Cs3Br2F in Cmcm
functional: r2SCAN+rVV10
mean Bader charge (Cs): 0.85 e
mean Bader charge (Br): -0.83 e
mean Bader charge (F): -0.88 e

SnGe7 in P-43m, cubic
functional: r2SCAN
mean Bader charge (Sn): 0.33 e
mean Bader charge (Ge): -0.05 e

Sn2Au2Ca3 in C2/m, monoclinic
functional: r2SCAN
mean Bader charge (Ca): 1.41 e
mean Bader charge (Au): -1.01 e
mean Bader charge (Sn): -1.10 e

BiRh2Ti2Sb in Pm, monoclinic
functional: r2SCAN
mean Bader charge (Ti): 1.45 e
mean Bader charge (Rh): -1.31 e
mean Bader charge (Bi): -0.16 e
mean Bader charge (Sb): -0.13 e

Ga4NbTi2 in I4/mmm, tetragonal
functional: r2SCAN
mean Bader charge (Ti): 1.09 e
mean Bader charge (Nb): 0.85 e
mean Bader charge (Ga): -0.76 e

BaGe2S5 in Fd-3m, cubic
functional: r2SCAN+rVV10
mean Bader charge (Ba): 1.58 e
mean Bader charge (Ge): 1.45 e
mean Bader charge (S): -0.90 e

Ca3MgFe2C6O18 in P-1, triclinic
functional: r2SCAN+U
mean Bader charge (Ca): 1.67 e
mean Bader charge (Mg): 1.78 e
mean Bader charge (Fe): 1.56 e
mean Bader charge (C): 2.37 e
mean Bader charge (O): -1.34 e

antiperovskite AlGd3C
functional: r2SCAN
mean Bader charge (Gd): 1.39 e
mean Bader charge (Al): -2.02 e
mean Bader charge (C): -2.14 e

BiIn2Pd6 in P-62m, hexagonal
functional: r2SCAN
mean Bader charge (Pd): -0.31 e
mean Bader charge (In): 0.69 e
mean Bader charge (Bi): 0.52 e

Cr3Tl2O12 in Pbcn, orthorhombic
functional: r2SCAN
mean Bader charge (Tl): 1.81 e
mean Bader charge (Cr): 2.20 e
mean Bader charge (O): -0.85 e

Sc6IrBi2 in P-62m
functional: r2SCAN
mean Bader charge (Sc): 1.35 e
mean Bader charge (Ir): -3.88 e
mean Bader charge (Bi): -2.11 e

K2SnBr4 in P21212
functional: r2SCAN+rVV10
mean Bader charge (K): 0.85 e
mean Bader charge (Sn): 1.20 e
mean Bader charge (Br): -0.72 e

Bi2Mg2Y in P-3m1, trigonal
functional: r2SCAN+rVV10
mean Bader charge (Y): 1.56 e
mean Bader charge (Mg): 1.52 e
mean Bader charge (Bi): -2.30 e

ZnIrZr6 in R-3, rhombohedral
functional: r2SCAN
mean Bader charge (Zr): 0.70 e
mean Bader charge (Ir): -2.80 e
mean Bader charge (Zn): -1.40 e

Pd3Au2Zn2 in C2/m
functional: r2SCAN
mean Bader charge (Pd): -0.15 e
mean Bader charge (Au): -0.39 e
mean Bader charge (Zn): 0.62 e

NaTl(SO4)2 in C2/m
functional: r2SCAN
mean Bader charge (Na): 0.92 e
mean Bader charge (Tl): 1.85 e
mean Bader charge (S): 4.07 e
mean Bader charge (O): -1.36 e

Hf6AuAl2 in P-62m
functional: r2SCAN
mean Bader charge (Hf): 0.79 e
mean Bader charge (Au): -2.27 e
mean Bader charge (Al): -1.24 e

Os2CoBa4O12 in R-3m, rhombohedral
functional: r2SCAN+U
mean Bader charge (Ba): 1.62 e
mean Bader charge (Co): 1.47 e
mean Bader charge (Os): 2.70 e
mean Bader charge (O): -1.11 e

orthorhombic CrPrO3
functional: r2SCAN+U
mean Bader charge (Pr): 2.21 e
mean Bader charge (Cr): 1.85 e
mean Bader charge (O): -1.35 e

Ag2CuF6 in P21/c
functional: r2SCAN+U
mean Bader charge (Ag): 1.29 e
mean Bader charge (Cu): 1.45 e
mean Bader charge (F): -0.67 e

TiLaF6 in Immm, orthorhombic
functional: r2SCAN+U
mean Bader charge (La): 2.41 e
mean Bader charge (Ti): 2.24 e
mean Bader charge (F): -0.78 e

NiCoSnF6 in P312
functional: r2SCAN+U
mean Bader charge (Ni): 1.49 e
mean Bader charge (Co): 1.54 e
mean Bader charge (Sn): 1.72 e
mean Bader charge (F): -0.79 e

GdVO4 in I41/amd
functional: r2SCAN
mean Bader charge (Gd): 2.25 e
mean Bader charge (V): 2.27 e
mean Bader charge (O): -1.13 e

Yb2O2CN2 in P-3m1, trigonal
functional: r2SCAN
mean Bader charge (Yb): 2.15 e
mean Bader charge (C): 1.76 e
mean Bader charge (O): -1.37 e
mean Bader charge (N): -1.65 e